Au3In [Pm-3m, cubic] by SevenNet-0 (machine-learned potential) -> frequency of the highest optical mode at Γ in the computed cell 113.3 cm^-1
Ba2CaO6Se [Fm-3m, cubic] by r2SCAN -> frequency of the highest optical mode at Γ in the computed cell 712.7 cm^-1, excess enthalpy over a mechanical mixture of R-3 Ba3SeO6 and R-3 Ca3SeO6 -111.4 meV per atom
BeHg2Se3 [Cmc21] by PBEsol -> frequency of the highest optical mode at Γ in the computed cell 482.6 cm^-1, orientationally averaged effective hole mass (harmonic average) 0.111 m₀
TaP [I41md] by r2SCAN -> frequency of the highest optical mode at Γ in the computed cell 412.8 cm^-1
NaRhSnZr [F-43m, cubic] by HSE06 -> frequency of the highest optical mode at Γ in the computed cell 298.7 cm^-1
O12Ta2Y5 [C2/m, monoclinic] by r2SCAN -> frequency of the highest optical mode at Γ in the computed cell 770.6 cm^-1
Al3Bi3Cs2H3K [R3, rhombohedral] by r2SCAN -> frequency of the highest optical mode at Γ in the computed cell 1615 cm^-1, excess enthalpy over a mechanical mixture of P3m1 CsAlBiH and P3m1 KAlBiH 4.270 meV per atom
ClI2 [P1, triclinic] by r2SCAN+D3(BJ) -> frequency of the highest optical mode at Γ in the computed cell 313.4 cm^-1
AgInSn [Ima2, orthorhombic] by HISS (remark: doubtful: differences from other cells or methods may come from unequal k-meshes, smearings or other settings) -> frequency of the highest optical mode at Γ in the computed cell 164.9 cm^-1
ZrSi2C3 [Imm2] by PET-OMat-S (machine-learned potential) -> frequency of the highest optical mode at Γ in the computed cell 774.3 cm^-1
Ga2O3 [Pbcn] by r2SCAN -> frequency of the highest optical mode at Γ in the computed cell 736.6 cm^-1
F2Ir2SSe [Pm, monoclinic] by r2SCAN+D3(BJ) -> frequency of the highest optical mode at Γ in the computed cell 448.8 cm^-1, excess enthalpy over a mechanical mixture of R3m IrSF and R3m IrSeF 0.120 meV per atom